First-principles data

| Compound | Symmetry | Theory | Width of the photon-energy range with hyperbolic dispersion [eV] | Average imaginary part of the interband relative permittivity (800–2500 nm) |
|---|---|---|---|---|
| Sc2IrGa | P4/mmm | r2SCAN meta-GGA | 0.00 | 35 |